Computed values

C$_{10}$H$_{4}$I$_{2}$ in P2$_{1}$/c, monoclinic
functional: r2SCAN+rVV10
mean Bader charge (H): 0.05 e

Mo$_{3}$Mn in Cmmm, orthorhombic
functional: r2SCAN with spin–orbit coupling
magnetic anisotropy constant: 0.62 MJ/m³
magnetic anisotropy energy: 0.23 meV per magnetic atom

AuInGeS$_{3}$ in Cmcm, orthorhombic, conduction electrons
functional: r2SCAN with spin–orbit coupling
remark: The undoped crystal's own electrons and holes change the coefficient by 10 μV/K or more up to 10¹⁸ per cm³ at 900 K, and the second set's often at heavier doping and lower temperature too. Those values hang on the gap, and on giving electrons and holes the same relaxation time. r2SCAN usually makes a gap too narrow. HSE06 gives these bands a gap of 1.23 eV
highest power factor over relaxation time (300 K): 17 ×10¹⁰ W/(m K² s)
highest power factor over relaxation time (600 K): 46 ×10¹⁰ W/(m K² s)
highest power factor over relaxation time (900 K): 74 ×10¹⁰ W/(m K² s)

ZnAu$_{2}$SiTe$_{4}$ in I$\bar{4}$2m, tetragonal, 197Au nuclear gamma resonance (NGR) spectrum
functional: r2SCAN+rVV10
quadrupole splitting (Au): -0.51 mm/s
field gradient Vzz (Au): -4.83 ×10²¹ V/m²
field gradient's asymmetry (Au): 0.00

SiAs$_{4}$Te$_{7}$ in P$\bar{3}$m1, trigonal, conduction electrons
functional: HSE06 with spin–orbit coupling
Seebeck coefficient at 300 K (doping 1e+18 per cm³): -255 μV/K
Seebeck coefficient at 300 K (doping 1e+19 per cm³): -206 μV/K
Seebeck coefficient at 300 K (doping 1e+20 per cm³): -113 μV/K
Seebeck coefficient at 300 K (doping 1e+21 per cm³): -44 μV/K

CrGeTe$_{3}$(0001) (R$\bar{3}$) grown on CdS(10$\bar{1}$0) (P6$_{3}$mc)
functional: r2SCAN+rVV10 with HSE06 band edges
valence offset (film less substrate): 0.78 eV
conduction offset (film less substrate): -0.85 eV

α-quartz SiO$_{2}$, pair made of a substitutional N impurity at the O site and a substitutional F impurity at the O site
functional: DFT-r2SCAN
binding energy (positive if they attract) (F_O(+1) + N_O(+1) → F_O–N_O(+2)): -0.69 eV

NiPdI$_{4}$ in C2/m, monoclinic
functional: r2SCAN+U+rVV10
hole mass (along b): 0.31 m_e
hole mass (along c): 9.5 m_e
hole mass (normal to the bc plane): 26 m_e

Li4SnOsO6 in C2
functional: DFT-r2SCAN
site moments (Os): 0.99 μB

TiMn2 in P63/mmc
functional: DFT-r2SCAN
Curie Weiss temperature: -289 K

Ti$_{7}$Ga$_{2}$ in P$\bar{3}$m1, trigonal
functional: r2SCAN with spin–orbit coupling
magnetic anisotropy constant: 0.0089 MJ/m³
magnetic anisotropy energy: 0.0014 meV per magnetic atom

Co2VSe4 in C2/m
functional: r2SCAN with spin–orbit coupling
orbital moments (spins along [1 0 0.30], Co): 0.028 μB
orbital moments (spins along [1 0 0.30], V): -0.032 μB

anti-bixbyite Mg$_{3}$P$_{2}$, at 600 K
functional: DFT-r2SCAN
frequency below which heat is carried (50%): 56 cm-1
frequency below which heat is carried (90%): 136 cm-1

NiIrSb in P4/nmm, tetragonal, 193Ir nuclear gamma resonance (NGR) spectrum
functional: DFT-r2SCAN
quadrupole splitting (Ir): -1.09 mm/s
field gradient Vzz (Ir): -7.10 ×10²¹ V/m²
field gradient's asymmetry (Ir): 0.00

Ce$_{2}$YbPdPt$_{2}$Sn$_{3}$ in Amm2, orthorhombic
functional: DFT-r2SCAN
field gradient's asymmetry (Pd): 0.75
highest NQR line (Pd): 5.55 MHz
field gradient Vzz (Pt): 40.3 ×10²¹ V/m²
field gradient's asymmetry (Pt): 0.09

Ag$_{2}$PbCuF$_{8}$ in P$\bar{1}$, triclinic
functional: r2SCAN shifted to the HSE06 gap
refractive index at 589 nm: 3.66

ZnScInF6 in P312
functional: DFT-r2SCAN
rms displacement along one axis at 298 K (Zn): 0.139 Å
rms displacement along one axis at 298 K (Sc): 0.132 Å
rms displacement along one axis at 298 K (In): 0.196 Å
rms displacement along one axis at 298 K (F): 0.170 Å

Cu2CdGeSe2S2 in C2, Sb on Ge's site
functional: DFT-HSE06
transition level above valence band (+1/0): 0.81 eV
transition level below conduction band (+1/0): 0.39 eV
transition level above valence band (0/-1): 1.10 eV
transition level below conduction band (0/-1): 0.10 eV

C$_{9}$H$_{6}$CrO$_{3}$ in P2$_{1}$/m, monoclinic, substitutional F impurity at the O site, site 4f at 0.43 0.06 0.28
functional: r2SCAN+rVV10 with HSE06 band edges
classical barrier to nonradiative capture (electron capture at charge +1): 0.57 eV

LaCo$_{4}$Cu in P$\bar{6}$m2, hexagonal
functional: r2SCAN with spin–orbit coupling
magnetic anisotropy constant: 1.50 MJ/m³
magnetic anisotropy energy: 0.20 meV per magnetic atom
magnetic anisotropy field: 4.8 T
magnetic hardness parameter: 1.75
bound on the energy product: 122 kJ/m³

Sb2S3 in R-3m
functional: HSE06 with spin–orbit coupling
undoped conductivity over relaxation time (a, 300 K): 2.2e-06 ×10¹⁸ per Ω m s
undoped conductivity over relaxation time (c, 300 K): 7.5e-07 ×10¹⁸ per Ω m s

TiPd in P4/mmm, tetragonal
functional: DFT-r2SCAN
Neel temperature: 93 K
Curie Weiss temperature: 216 K

ZrO$_{2}$(111) (Fm$\bar{3}$m) grown on Sb$_{2}$TeSe$_{2}$(0001) (R3m)
functional: r2SCAN+rVV10
interface dipole: 0.00 eV

Sc$_{2}$Rh$_{4}$Pt$_{2}$B in I4/mmm, tetragonal
functional: DFT-r2SCAN
field gradient's asymmetry (Rh): 0.62